According to GGA-PBEsol, SnPt3Te8 (C2/m) has a theoretical density of 9.371 g cm⁻³ and a ⟨dNN⟩ of 2.721 Å.

At the r²SCAN level, orthorhombic In₆AsSb₅ (Pmm2, no. 25) shows a volume of 34 Å³/atom.